DFT results

HSE predicts that rhombohedral TeSeO6 [R-3, #148] has a computed smallest direct gap of 2.654 eV. r²SCAN gives trigonal Fe2CoIr6 [P-31m, #162] a magnetic moment of 0.89 μB/atom. LDA gives trigonal In3PSb2 [P3m1, #156] a formation energy of -0.07 eV/atom. WC gives monoclinic Ba2CaSnSe2S2 [P2/m, #10] (remark: doubtful: it includes the strain energy of another functional's geometry) an energy of mixing from Ba2CaSnSe4 and Ba2CaSnS4 in the P2/m structure of 16.61 meV/atom. r²SCAN predicts that CsAg2TlCl4 [P2/m] (on the lattice of CsK2TlCl4) has a lowest optical phonon at the zone centre (negative if imaginary) of -34.09 cm⁻¹, a mean electronic relative permittivity of 3.089 and a long-wavelength refractive index (mean over directions) of 1.758. HISS predicts that tetragonal zircon bismuth vanadate [I4_1/amd, #141] (+0.75% equibiaxial strain in (001)) has a computed smallest direct gap of 4.464 eV, an energy relative to the unstrained cell of 0.984 meV/atom and a mean in-plane stress, positive in tension of 1.465 GPa. PET-MAD-S 1.6 (machine-learned potential) predicts that orthorhombic Li4Mg2Cd2BiSb3 [Fmm2, #42] has a volume of 25.0 Å³/atom. PET-OMAD-S (machine-learned potential) gives Ti6ZnTe2 [P-62m] (remark: without LO-TO splitting) a highest zone-center phonon of 311 cm-1. TM gives rutile niobium dioxide (constrained to the MoO2 lattice) a density of states within about 0.2 eV of the Fermi level of 0.825 states/eV per atom. GGA-PBEsol gives orthorhombic Sr2TaNO3 [Cmcm, #63] (-3.6% equibiaxial strain in (010)) (remark: doubtful: two programs disagree under PBEsol) an energy relative to the unstrained cell of 33.21 meV/atom. SOGGA predicts that cubic CdAl2 [Fm-3m, #225] has a formation energy of 0.29 eV/atom. r²SCAN predicts that orthorhombic MgGeAsP [I2_12_12_1, #24] has a mean distance from As to its 4 nearest neighbours of 2.512 Å.